DFT results

Within DFT (r2SCAN), Hf₃Pt₅ (space group P4/mmm, #123) is found to have a reflection dip wavelength λ_dip of 660 nm and a reflectivity at the dip of 34 %. K₂NpO₆Y₂ (space group C2/m, #12) was studied in DFT (r2SCAN), where its convex hull distance ΔE_hull equals 53 meV atom⁻¹, its atomisation energy per atom equals 6.00 eV per atom, its mass density equals 4.97 g cm⁻³ and its formation energy E_f calculated with spin–orbit coupling (SOC) equals -3.146 eV per atom.